Simulation summary

With r2SCAN, we obtain for Pb2MoO5 (C2/m) (+2% uniaxial strain along [010], other dimensions held) a mean NN distance of 1.979 Å, a shortest O nearest-neighbour distance of 1.768 Å and a distance from O to its farthest first-shell neighbor of 2.323 Å.
With r2SCAN, we obtain for Ba$_{3}$P$_{4}$ (Fdd2) (in the Sr$_{3}$P$_{4}$ lattice) a mean NN distance of 2.577 Å and an average of the 8 shortest interatomic distances from the Ba site of 3.171 Å.
With r2SCAN, we obtain for NbMo$_{5}$N$_{6}$ (C2/m) (+3% strain along the [001] axis, no transverse cell relaxation) a mean NN distance of 2.175 Å, a shortest Mo nearest-neighbour distance of 2.157 Å and a distance from Mo to its farthest first-shell neighbor of 2.306 Å.
With PBE, we obtain for Cd$_{6}$S$_{3}$Se$_{2}$Te (P31m) (+3% strain along the [1$\bar{1}$00] axis, no transverse cell relaxation) a mean NN distance of 2.635 Å, a shortest Cd nearest-neighbour distance of 2.589 Å and a distance from Cd to its farthest first-shell neighbor of 2.865 Å.
Calculations on Tl$_{3}$VSe$_{4}$ (I$\bar{4}$3m) (under biaxial strain of -4.5% in the (001) plane, other dimensions fixed) with PBEsol yield a mean NN distance of 2.554 Å, a shortest Se nearest-neighbour distance of 2.267 Å and a distance from Se to its farthest first-shell neighbor of 2.267 Å.
Calculations on SbPO$_{5}$ (C2/c) (under +2.4% shear between [010] and [100]) with LDA yield a mean NN distance of 1.644 Å, a shortest Sb nearest-neighbour distance of 1.915 Å and a distance from Sb to its farthest first-shell neighbor of 2.007 Å.
Calculations on a 2D sheet of AlVTe$_{4}$ (biaxial strain ε$_{∥}$ = -0.8%) with PBEsol yield a mean NN distance of 2.706 Å, a separation of the outermost nuclei along the surface normal of 3.531 Å, a shortest V nearest-neighbour distance of 2.667 Å and a distance from V to its farthest first-shell neighbor of 2.735 Å.
With PBEsol, we obtain for Ba$_{3}$ZrTi$_{2}$O$_{9}$ (P4mm) (under biaxial strain of -3.6% in the (001) plane, other dimensions fixed) a mean NN distance of 2.096 Å, a shortest Ba nearest-neighbour distance of 2.723 Å and a distance from Ba to its farthest first-shell neighbor of 3.043 Å.